First-principles data

crystal & functional & remark & thermodynamic threshold energy at 0 K [eV] \\
\hline
gas-phase negative ion formation via e⁻ + CoClBr$_{2}$ → CoBr$_{2}$⁻ + Cl & CCSD(T)//ωB97X-D3(BJ) & not checked against measurements; some of this molecule's thresholds have a large triples correction & -0.72 \\
gas-phase dissociative electron attachment e⁻ + ZnMeEt → ZnEt⁻ + CH3 & CCSD(T)//ωB97X-D3(BJ) & not checked against measurements & 2.34 \\